First-principles data

Substitutional Be on the Ru site (Be_{Ru}) in tetragonal monostrontium ruthenate (SrRuO3) [I4/mcm] (1 in 8) was studied in PBEsol, where its DOS within ~0.4 eV of EF equals 0.526 states/eV per atom, its spin polarization near the Fermi level equals -0.34 %, its net spin magnetization integrated over the cell equals 9.729 μB and its largest on-site spin moment equals 1.069 μB. The (001) surface of FeNi2 [Cmcm] (3.5 Å film) was studied in PBEsol, where its surface energy γ equals 2.7 J m-2. Within r2SCAN+rVV10, substitutional Sn on the In site (Sn_{In}) in tetragonal In2 Sc1 Zr9 [P4/mmm] (1 in 4) is found to have a substitution energy E_sub of -0.5 eV. Within LDA, orthorhombic As1 Ga4 P3 [Cmc21] is found to have a calculated largest energy gap near the Fermi level of 0.986 eV and a calculated electronic gap between occupied and empty levels of 0.986 eV. Experimentally, GaP0.75As0.25 (alloy, F-43m) has a band gap of 2.12 eV (300 K, indirect, single-crystal epitaxial film, optical measurement). tetragonal Al5 Li1 S4 Se4 [P-42m] was studied in r2SCAN, where its hole effective mass (harmonic mean over directions) equals 1.427 mₑ. trigonal I1 K1 O6 Pt1 [P312] was studied in PBEsol, where its ΔHf equals -0.8 eV/atom. CdZn3STe3 [Amm2] was studied in PBEsol, where its transverse elastic wave velocity in the polycrystal equals 1.996 km/s and its ΘD (elastic) equals 221.6 K. Within PBEsol, hexagonal Na2 Se4 Ta1 V1 [P-6m2] is found to have a ΔHf of -0.9 eV/atom. Within PBEsol, Cu substituting for Ni in VNiP [P-62m] (1 in 9) (remark: doubtful: the average over energy may be far from the value at the Fermi level itself, and can even change the other way) is found to have a DOS within ~0.4 eV of EF of 0.912 states/eV per atom. Within v2-sregTM, tetragonal Ir2 Sc3 Zn1 [P4/mmm] (remark: doubtful) is found to have a DOS within ~0.2 eV of EF of 0.309 states/eV per atom. The (001) surface of CsHg2InSe4 [I222] (13.8 Å film) was studied in r2SCAN, where its CBM depth below vacuum equals 3.9 eV. Within r2SCAN, an orthorhombic Cu1 Ga1 Se3 Zr1(110) slab [Cmcm] (10.8 Å film) is found to have a surface energy γ of 0.5 J m-2. tetragonal Cd1 Mg1 S2 [P-4m2] was studied in rVV10, where its K0 equals 56 GPa. Substitutional O on the N site (O_{N}) in monoclinic Ca2 Fe2 Ge2 N1 [C2/m] (1 in 4) was studied in BEEF-vdW (remark: doubtful: it includes the strain energy of another functional's geometry), where its substitution energy E_sub equals -1.3 eV. Substitutional Cu on the Ni site (Cu_{Ni}) in cubic In1 Ni1 Sn1 [F-43m] (1 in 8) was studied in PET-OMat-S (machine-learned potential), where its substitution energy E_sub equals 0.5 eV. Within LDA, substitutional Au on the Rh site (Au_{Rh}) (next to 2 Al and 10 Rh) in cubic Al1 Rh7 [Fm-3m] (1 in 28) (remark: doubtful: it includes the strain energy of another functional's geometry) is found to have a substitution energy E_sub of 0.6 eV. Within HISS+SOC, the (11-20) surface of SnGe3Se3Te [R3m] (10.1 Å film) is found to have a calculated bandgap energy of 1.2 eV. Within rev-vdW-DF2, substitutional Hf on the Zr site (Hf_{Zr}) in trigonal Au1 Ni1 Pt1 Zn3 Zr3 [P3] (1 in 9) is found to have a DOS within ~0.4 eV of EF of 0.621 states/eV per atom. Within PBEsol, monoclinic tricobalt tetraselenide is found to have a calculated bandgap energy of 0.0 eV. monoclinic Ga3 Ge1 Ir1 Sc1 Sn1 Y2 [Pm] was studied in PBEsol, where its K0 equals 96 GPa. Within SOGGA, a rhombohedral Fe6 Ge4 Zr1(0001) slab [R-3m] (6.6 Å film) (remark: not the ground state) is found to have a net spin moment of 1.3 μB/atom. Substitutional Re on the Nb site (Re_{Nb}) in A15 triniobium germanide (1 in 24) was studied in r2SCAN+SOC, where its substitution energy E_sub equals 0.0 eV. The (11-20) surface of MgBeSe2 [P3m1] (7.8 Å film) was studied in PBEsol, where its IP equals 6.0 eV. Within r2SCAN, a tetragonal Mg1 Sc2 Zn1(110) slab [P4/mmm] (7.0 Å film) is found to have a work function of 3.7 eV.